Simulation summary

bond-breaking step HCOOH* → HCOO* + H* on carbon-precovered rhodium (111), 4.0 C nm⁻², 1.01 nm² surface supercell / RPBE//rev-vdW-DF2 (remark: any barrier to entering the layer is left out) / energy of the transition state relative to the gas-phase reactant 0.66 eV
the reaction (CH3)2NNH2* → CH3N(CH2)NH2* + H* on Ru(0001) precovered with 1.9 (EtCp) per nm², 1.59 nm² cell / r2SCAN+rVV10//rev-vdW-DF2 (remark: the same calculation in rev-vdW-DF2 missed its lab check on clean surfaces' barriers; any barrier to entering the layer is left out) / energy of the transition state relative to the gas-phase reactant -0.59 eV
bond-breaking step MoO2Cl2* → MoO2Cl* + Cl* on hydrogen-precovered molybdenum (321), 10.8 H nm⁻², 1.11 nm² surface supercell / optB88-vdW//rev-vdW-DF2 (remark: the same calculation in rev-vdW-DF2 missed its lab check on clean surfaces' barriers; the layer rearranges into a higher form than its reference, and a lower one may exist; the top lies below the separated reactants or products) / energy of the transition state relative to the gas-phase reactant -4.29 eV
SiI(CH3)3(a) → SiI(CH3)2(a) + CH3(a) on the copper (111) surface / RPBE//rev-vdW-DF2 (remark: only an estimate, as no saddle converged) / energy of the transition state relative to the gas-phase reactant 1.77 eV